First-principles data

1. polar orthorhombic (Pca21) Hf0.5Zr0.5O2 with Y on 12.5% of the cation sites and compensating vacancies on 3.12% of the O sites, (111) film at 0% biaxial strain, one quasi-random Hf14Zr14Y4O62 cell, lowest unconstrained path found for polarization reversal in 32 formula units: r2SCAN+rVV10 (remark: not checked against measurements) polarization switching barrier 62.7 meV per formula unit
2. a-InZnO (In:Zn = 2:1), In atom (with a share of the trapped electrons; neighbours O at 2.15, 2.23, 2.25 and 2.37 Å; nearest metal In at 3.02 Å; 3.83 Å from the defect) at interstitial H (charge -1; as a hydroxyl; nearest metals In at 2.6 Å, In at 2.8 Å, In at 2.8 Å, In at 2.8 Å and In at 3.2 Å): r2SCAN (remark: a learned potential made the glass; it may ionize in a larger cell; metals trap two of the electrons, and in HSE06 such forms are almost never as stable as charge +1; includes a lasting rearrangement of the glass) change in s-orbital occupation in the atomic sphere relative to the same atom in the defect-free structure 0.13
3. hydrogen interstitial defect in a-Ga-Zn-O, Ga/Zn = 1/1, 162-atom supercell, sample 7: HSE06 + transition-state theory with r2SCAN prefactors (remark: a learned potential made the glass; the activation energy is too high, to judge by measurements) log10 D (cm²/s) at 100 °C, EF at the CBM, with trapping in charge state -1 -17.3, log10 D (cm²/s) at 200 °C, EF at the CBM, with trapping in charge state -1 -14.1, log10 D (cm²/s) at 300 °C, EF at the CBM, with trapping in charge state -1 -12.0, log10 D (cm²/s) at 400 °C, EF at the CBM, with trapping in charge state -1 -10.6
4. beta-Si3N4 (P63/m), interstitial Na, charge +1, no free-carrier scattering, 1e20 defects/cm³: r2SCAN + T-matrix and Boltzmann transport (remark: this method missed its lab check on dopants that give free carriers; the defect's scattering is probably a little low; this method makes the pure crystal's conductivity far too high; rough, as an atom is too loosely held to be harmonic) mean phonon-defect scattering rate τ⁻¹ at 2 THz from the force-constant perturbation VK alone 0.89 ns⁻¹, mean phonon-defect scattering rate τ⁻¹ at 3 THz from the force-constant perturbation VK alone 14 ns⁻¹, mean phonon-defect scattering rate τ⁻¹ at 4 THz from the force-constant perturbation VK alone 120 ns⁻¹, mean phonon-defect scattering rate τ⁻¹ at 6 THz from the force-constant perturbation VK alone 24 ns⁻¹, mean phonon-defect scattering rate τ⁻¹ at 8 THz from the force-constant perturbation VK alone 45 ns⁻¹, mean phonon-defect scattering rate τ⁻¹ at 12 THz from the force-constant perturbation VK alone 28 ns⁻¹
5. Si, Au_Si–S_Si pair, charge +1, spin 1, about C3v symmetry, nucleus: Si with 4 Si at 2.35 to 2.36 Å, 5.9 Å from the atom with the most spin, mean of 3 alike: HSE06 (remark: the ground state is unsure) atomic spin population (Voronoi partitioning) 0.019 electrons, Ns↑ − Ns↓ in the atom's PAW sphere 0.001 electrons, site-projected net spin of p character (PAW sphere) 0.008 electrons
6. GaN(0001) with 75% of the surface Ga atoms terminated by OH and 25% by H₂O, after adsorption of 3.8 HF/nm², 1.05 nm^2 surface supercell: r2SCAN+rVV10 (remark: a rebuilt layer, which a real surface needn't reach; from a provisional projection; the polar slab has an unscreened field; the starting surface has a lower form) initial-state average ICOHP of the back bonds to N left unbroken, for surface Ga that gains 1 added F neighbors -5.57 eV, mean ICOHP of remaining gallium–nitrogen back bonds after the modification at surface Ga attached to 1 added F -5.43 eV
7. second intermediate in the aqueous cleavage of the Si-H bond of Si(OH)3-H by acid hydrolysis with H3O⁺, 3 further explicit waters, etchant at 1 mol/L, associative path; at this point: adduct: ωB97M-V/SMD//B3LYP-D4 Si(central)–H(leaving) Wiberg index 0.83, net atomic charge of the silicon centre from intrinsic atomic orbitals 1.65 e, leaving-hydrogen IAO charge -0.23 e
8. monoclinic O₂Zr (P2₁/c), F_O–Hf_Zr pair, charge 0, spin 1/2, on the O site with 3 Zr at a mean 2.09 Å, about C1 symmetry, nucleus: Zr with 7 O at 2.07 to 2.26 Å, 3.39 Å from the atom with the most spin: r2SCAN on HSE06 geometries (remark: not checked against measurements) e²qQ/h (⁹¹Zr) -27.2 MHz
9. Co impurity at the coincidence interface of (110)-oriented Mo and (0001)-oriented Ti, 1 solute per 1.05 nm², 15:14 surface unit cell match, twist angle 0.4°, Ti strain 1.4% and -0.6%: r2SCAN (remark: not checked against measurements; an idealized interface, with no sites tried inside the Ti; the partner has distorted; the host has moments that may be an artifact) free-surface segregation energy of a substitutional solute in molybdenum, segregated to the Mo fracture surface (negative if bound) -0.47 eV
10. vacancy of Mo beside O on Te's site in free-standing monolayer 2H-MoTe2: HSE06 (remark: such values missed their lab check) (0/-) level relative to the valence band maximum 0.74 eV, (0/-) level's depth below the conduction band minimum 0.83 eV, vacuum-referenced (0/-1) charge transition level -4.48 eV
11. breakdown of SiIN(CH₃)₂ already adsorbed on Si/Ti-terminated Ti₅Si₃(0001) into N(CH₃)₂* and SiI*: RPBE//rev-vdW-DF2 (remark: the program warned about an electronic state) intrinsic activation energy of the surface step, from the adsorbed reactant 1.09 eV
12. Si0.5Ge0.5(100), with OH on each dimer's Si and H on its Ge, on alternate sides of the row, band of the Hf-O stretch of O bonded to Hf and Si (mixed with the Si-O stretch of O bonded to Hf and Si; motion of the slab's own bonds; one mode per cell) at the reacting site after the step O-H* + HfCl4 → O-HfCl3* + HCl, 1.2 nm² cell: rev-vdW-DF2 (remark: one random arrangement of the alloy; the product may have lower forms) average length of the bonds undergoing the stretching vibration 1.891 angstrom
13. Ru (P63/mmc), cleavage through a sheet of Hf on Ru sites in the (0001) plane, 3.95 Hf per nm² or 1 per 4 primitive cells of the plane, neutral cell, cut between atomic planes 2.13 Å apart: RPBE on rescaled r2SCAN geometries (remark: the same calculation in r2SCAN missed its lab check) change in relaxed cleavage energy per hafnium atom (energy of segregation from the crystal to the cleaved surface, negative means embrittlement) -0.65 eV, relative change in relaxed work of separation with respect to the pure crystal -8.2 %
14. amorphous solid VSi₂, melt-quenched, collinear ferromagnetic initialisation: PBEsol (remark: not fully relaxed; a learned potential made the glass) shortest V–V nearest-neighbor distance 2.40 angstrom, min. V-to-Si NN distance 2.28 angstrom, shortest Si–Si nearest-neighbor distance 2.30 angstrom
15. amorphous InGaZnO4 of low density (4.75 g/cm³), O atom (bonded to 1 In, 1 Ga and 1 Zn; 3.31 Å from the defect) at an O vacancy with one H 4.3 Å away (charge +1; as H on metal; the missing O was bonded to 2 In and 1 Ga; the metals nearest to the vacant site are Ga at 1.9 Å, In at 2.4 Å, In at 2.9 Å, Zn at 3.3 Å and Zn at 4.0 Å): LAK on r2SCAN geometries (remark: such values missed their lab check; a learned potential made the glass) ¹⁷O quadrupole coupling C_Q (eQV_zz/h) 5.26 MHz
16. SiC (polytype 3C, space group F-43m, dopant In, C-site dopant occupancy 6.25%, concentration 3.0×10²¹ cm⁻³), periodic dopants in charge state q = 0, undoped lattice parameters from r2SCAN, w/o SOC: LAK on r2SCAN geometries (remark: not checked against measurements; the valence band edge is ill-defined) calculated average energy of the next-to-lowest majority-spin dopant-induced band in the gap, from the valence band edge 1.44 eV, calculated second-lowest majority-spin gap impurity band minimum relative to the VBM 1.02 eV, calculated top of the second-lowest majority-spin impurity band in the gap above the valence band edge 1.83 eV, filled fraction of the second-lowest in-gap impurity band (majority spin) 99 %, In-projected weight of the second-lowest majority-spin impurity band within the bandgap 32 %, projected weight on the indium dopant's neighbours of the second-lowest majority-spin impurity band in the band gap 24 %
17. α-cristobalite SiO₂(101) surface with 4.9 single silanol groups per nm², band of the bend of CH bonded to two C and Hf (mixed with the C-C stretch of CH bonded to two C and Hf; the highest in wavenumber of 6 such; 4 modes per cell) at the reacting site before the step O-Hf(C5H5)2Cl* + H2O → O-Hf(C5H5)2(OH)* + HCl (earlier: HfCp2Cl2 binds at O-H and loses Cl as HCl), supercell cross-section 1.6 nm²: r2SCAN+rVV10 (remark: such values missed their lab check in r2SCAN+rVV10) harmonic vibrational frequency (intensity-weighted average) 1466 cm^-1, harmonic frequency of the deuterated isotopologue (D replacing H) 1352 cm^-1
18. reaction Si2H6* → 2 SiH3* on Si-terminated IrSi(011) (axes b < a < c) precovered with 7.6 Si per nm², cell cross-section 1.57 nm^2: r2SCAN+rVV10//rev-vdW-DF2 (remark: not checked against measurements) reaction energy at infinite separation of the adsorbed species -1.34 eV
19. a-InZnO (In:Zn = 1:3), In atom (bonded to 4 O and 1 H; to 5 O without the defect; 1.87 Å from the defect) at an O vacancy holding two H (charge 0; as two H on metals; the missing O was bonded to 3 In and 1 Zn; nearest metals In at 1.7 Å, Zn at 2.3 Å, In at 2.4 Å, In at 2.7 Å and In at 3.6 Å): r2SCAN (remark: not checked against measurements; a learned potential made the glass; with the core hole its sign may differ) initial-state ΔBE(In 1s) vs. the In mean in the defect-free film 0.25 eV, initial-state chemical shift of the In 1s XPS binding energy from the same atom's defect-free value 0.19 eV
20. BN (F-43m), O on N's site next to a vacancy of B, charge -1, spin 1/2, about Cs symmetry, nucleus: O with 3 B at 1.52 Å, part of the defect, 2.82 Å from the atom with the most spin: PBEsol on HSE06 geometries ¹⁷O Fermi contact term 2.15 MHz, ¹⁷O dipolar hyperfine coupling T (A∥ = a_iso + 2T) -0.27 MHz, ¹⁷O quadrupole coupling constant 8.20 MHz, atomic spin population (Voronoi partitioning) 0.003 electrons
21. clean copper (100) surface, reaction SiH2Cl2 → SiH2Cl* + Cl* (dissociative adsorption), periodic surface cell, 1.01 nm²: r2SCAN+rVV10 (remark: this method missed its lab check on barriers) energy barrier measured from the adsorbed state 0.21 eV, ETS − E(separated reactants) -0.81 eV, activation energy for the back reaction 0.86 eV, maximum uphill energy along the reaction pathway, from any state to any later one 0.21 eV
22. grain-boundary diffusion of O along the (10-11)[1-210] symmetric tilt boundary of hcp Ti: r2SCAN (remark: this method missed its lab check) Em of interstitial O along [1-210] 1.99 eV, Em of interstitial O along [10-1-2] 2.11 eV
23. extra Zn atom at an interstitial site near the amorphous Al₂O₃/amorphous InGa₃Zn₂O₈ interface, 5.8 Å into the amorphous InGa3Zn2O8 from interface 1, bonded to 3 O at charge +2: HISS (remark: one site in one model; shallow levels aren't counted) stable charge state across the a-InGa₃Zn₂O₈ band gap 2 e
24. interstitial Ta in amorphous Ta₅₀Si₂₀N₃₀, optimized from starting points in the largest free-volume pockets, avg. over sites: PBEsol on r2SCAN geometries (remark: not checked against measurements; a learned potential made the glass; an estimate, as the glass settled further at some sites) E_sol vs. bulk Ta 0.02 eV
25. the reaction CHCHC* → CHC* + CH* on Al/Cu-terminated θ-CuAl2(101): rev-vdW-DF2 (remark: this method missed its lab check) intrinsic activation energy of the surface step, from the adsorbed reactant 1.50 eV
26. amorphous Ga-Zn oxide (Ga:Zn = 1:2), O atom (bonded to 1 Ga and 2 Zn; 3.81 Å from the defect) at an O vacancy (charge +2; the missing O was bonded to 1 Ga and 2 Zn; nearest metals Zn at 1.8 Å, Ga at 1.9 Å, Zn at 2.2 Å, Ga at 3.1 Å and Zn at 3.4 Å): r2SCAN (remark: such values missed their lab check; a learned potential made the glass; includes a lasting rearrangement of the glass) ¹⁷O quadrupole coupling C_Q (eQV_zz/h) 4.81 MHz, asymmetry parameter η of the electric field gradient tensor 0.76
27. CHf (Fm-3m), Pt diffusion via vacancies, C-site species + V_C pair, chemical-potential range cut off by elemental precipitation or spontaneous vacancies, stability against other compounds not imposed: RPBE on r2SCAN geometries (remark: the same calculation in r2SCAN missed its lab check; diffusion in real samples may be far faster) activation energy for diffusion including vacancy formation in the hafnium-rich limit 3.47 eV, activation energy for diffusion including vacancy formation in the carbon-rich limit 4.59 eV
28. reaction Al(N(CH3)2)Cl* → AlCl* + N(CH3)2* on Al/Cu-terminated η2-CuAl(001) (axes b < c < a): harmonic transition-state theory on RPBE//rev-vdW-DF2 log10(k1/s⁻¹), forward step, T = 200 °C 3.1, log10(k1/s⁻¹), forward step, T = 300 °C 5.0, log10(k1/s⁻¹), forward step, T = 400 °C 6.4, 300 °C reverse rate constant per site at unit coverages, log10(k/s⁻¹) 10.3
29. reaction Ir(MeCp)(cod)* → Ir(cod)* + (MeCp)* on Ir(211) precovered with 1.1 (MeCp) per nm², 1.82 nm² cell, cod: 1,5-cyclooctadiene: harmonic transition-state theory on r2SCAN+rVV10//rev-vdW-DF2 (remark: the same calculation in rev-vdW-DF2 missed its lab check on clean surfaces' barriers; may be too fast, as any rise to the separated fragments isn't counted) log10 of the unblocked reaction probability per gas-surface encounter at 300 °C (no blocking by the layer) 0.0
30. otherwise clean GaAs(001)-β2(2×4), reaction SiH3* → SiH2* + H* (decomposition of an adsorbed fragment; the group's H moves to a surface As atom that is three or more bonds from its site, and its Si atom bonds to a surface Ga atom that is two bonds from its site) at a threefold atom at the trench's edge and the dimer atom that it bears (Ga-SiH3 and As-H), 2.55 nm² cell: ωB97M-V//r2SCAN+rVV10 (remark: r2SCAN+rVV10 missed its lab check on barriers) forward reaction barrier, Ea,fwd 2.25 eV, activation energy for the back reaction 1.27 eV
31. gas-phase dissociative ionization e⁻ + V(OH)(OEt)3 → V(OEt)3 + OH⁺ + 2 e⁻: ωB97M-V//ωB97X-D3(BJ) (remark: not checked against measurements) thermochemical onset at 0 K 16.83 eV
32. gas-phase dissociative ionization e⁻ + Hf(NH2)(NMe2)3 → Hf(NH2)(NMe2)2 + NMe2⁺ (rearranged) + 2 e⁻: ωB97M-V//ωB97X-D3(BJ) (remark: not checked against measurements) thermochemical onset at 0 K 9.86 eV